crystal & case & theory & remark & result \\
\hline
bulk AlP (F-43m) in which Te substitutes for 6.25% of the P (N_Te = 1.5×10²¹ cm⁻³) & periodic neutral impurities, r2SCAN lattice of the undoped host, spin-orbit coupling neglected & HSE06 on r2SCAN geometries & this method missed its lab check & calculated energy gap change due to doping, between the band edges of host character -0.083 eV \\
SiGe (space group F-43m) doped with 7.3×10²⁰ cm⁻³ O occupying 3.12% of the Ge sublattice & ordered alloy, periodic array of neutral dopants, at the undoped r2SCAN lattice, site symmetry mm2, no spin-orbit coupling & LAK on r2SCAN geometries & not checked against measurements; other states lie between the host-like edges & calculated energy gap change due to doping, between the band edges of host character 0.055 eV \\
2H-MoS2 (P63/mmc) with Br on 1% of the S sites (3.7×10²⁰ cm⁻³) & bulk layered crystal, periodic array of neutral dopants, at the undoped r2SCAN+rVV10 lattice, site symmetry m, no spin-orbit coupling & r2SCAN on r2SCAN+rVV10 geometries & not checked against measurements; another form is close in energy, and other methods may prefer it; other states lie between the host-like edges & calculated energy gap change due to doping, between the band edges of host character -0.014 eV \\
SiC (polytype 3C, space group F-43m, dopant S, Si-site dopant occupancy 3.12%, concentration 1.5×10²¹ cm⁻³) & ordered neutral dopants, r2SCAN lattice parameters of the pristine host, site symmetry 3m, spin-orbit coupling neglected & HSE06 on r2SCAN geometries & not checked against measurements; other states lie between the host-like edges & calculated energy gap change due to doping, between the band edges of host character 0.131 eV; calculated eigenvalue gap between occupied and empty bands of the doped system on the k-mesh used 0.766 eV \\
P-4m2 phase of Si$_3$Ge with zinc substituted for 2.08% of its silicon atoms (7.5×10²⁰ dopants per cm³) & ordered alloy, periodic neutral dopants, 2Si+2Ge neighbor site, undoped r2SCAN lattice parameters, site sym. mm2, w/o SOC & DFT (r2SCAN) & the same calculation in HSE06 missed its lab check; another form is close in energy, and other methods may prefer it & calculated energy gap change due to doping, between the band edges of host character -0.156 eV \\
bulk GaSb (F-43m) in which S substitutes for 6.25% of the Sb (N_S = 1.1×10²¹ cm⁻³) & without spin-orbit coupling, r2SCAN+rVV10 cell size and shape kept as before doping, periodically spaced neutral dopants & TASK on r2SCAN geometries & the same calculation in HSE06 missed its lab check & calculated energy gap change due to doping, between the band edges of host character -0.302 eV \\
GaAlAs$_2$ (P-4m2) at a substitutional Be doping level of 1.4×10²¹/cm³ (12.5% of Al positions) & ordered alloy, periodically repeated neutral dopants, lattice constants fixed at the undoped r2SCAN values, no SOC & TASK on r2SCAN geometries & the same calculation in HSE06 missed its lab check & calculated energy gap change due to doping, between the band edges of host character -0.065 eV \\
GaP (F-43m) with Cd on 1.56% of the Ga sites (3.9×10²⁰ cm⁻³) & periodic array of neutral dopants, at the undoped r2SCAN lattice, no spin-orbit coupling & DFT (r2SCAN) & the same calculation in HSE06 missed its lab check & calculated energy gap change due to doping, between the band edges of host character -0.059 eV \\
2H-MoS$_2$ (P63/mmc) substitutionally doped with fluorine to 7.7×10²⁰ cm⁻³ (2.08% of the sulfur sites) & bulk layered crystal, periodic neutral dopants, undoped r2SCAN+rVV10 lattice, site symmetry m, no SOC & r2SCAN on r2SCAN+rVV10 geometries & not checked against measurements; another form is close in energy, and other methods may prefer it; other states lie between the host-like edges & calculated energy gap change due to doping, between the band edges of host character 0.009 eV \\
selenium-doped cubic BN (space group F-43m), 3.12% N-site substitution, 2.7×10²¹ cm⁻³ & periodic neutral impurities, r2SCAN lattice of the undoped host, spin-orbit coupling neglected & LAK on r2SCAN geometries & the same calculation in HSE06 missed its lab check & calculated energy gap change due to doping, between the band edges of host character -0.432 eV \\
InSb (space group F-43m) doped with 4.5×10²⁰ cm⁻³ Be occupying 3.12% of the In sublattice & without spin-orbit coupling, r2SCAN+rVV10 cell size and shape kept as before doping, periodically spaced neutral dopants & DFT (r2SCAN) & the same calculation in HSE06 missed its lab check & calculated energy gap change due to doping, between the band edges of host character 0.031 eV \\
In2O3 (Ia-3) with Hf on 1.56% of the In sites (4.8×10²⁰ cm⁻³) & periodic array of neutral dopants, site beside 6 O, at the undoped r2SCAN lattice, site symmetry 2, no spin-orbit coupling & DFT (r2SCAN) & the same calculation in HSE06 missed its lab check; another form is close in energy, and other methods may prefer it & calculated energy gap change due to doping, between the band edges of host character 0.036 eV \\
heavily Sc-doped GaN (P6₃mc) at a doping level of 6.1×10²⁰ cm⁻³ (1.39% of Ga replaced) & periodic neutral impurities, r2SCAN lattice of the undoped host, spin-orbit coupling neglected & TASK on r2SCAN geometries & the same calculation in HSE06 missed its lab check & calculated energy gap change due to doping, between the band edges of host character 0.059 eV \\
Si3Ge (P-4m2) with Zn on 6.25% of the Ge sites (7.5×10²⁰ cm⁻³) & ordered alloy, periodic array of neutral dopants, at the undoped r2SCAN lattice, no spin-orbit coupling & LAK on r2SCAN geometries & the same calculation in HSE06 missed its lab check & calculated energy gap change due to doping, between the band edges of host character -0.175 eV \\
P-4m2 phase of GaAlAs$_2$ with beryllium substituted for 3.12% of its gallium atoms (3.4×10²⁰ dopants per cm³) & ordered alloy, periodically repeated neutral dopants, lattice constants fixed at the undoped r2SCAN values, no SOC & LAK on r2SCAN geometries & the same calculation in HSE06 missed its lab check & calculated energy gap change due to doping, between the band edges of host character 0.000 eV \\
InAs (space group F-43m) doped with 5.6×10²⁰ cm⁻³ Sb occupying 3.12% of the As sublattice & without spin-orbit coupling, r2SCAN+rVV10 cell size and shape kept as before doping, periodically spaced neutral dopants & LAK on r2SCAN geometries & the same calculation in HSE06 missed its lab check & calculated energy gap change due to doping, between the band edges of host character 0.003 eV \\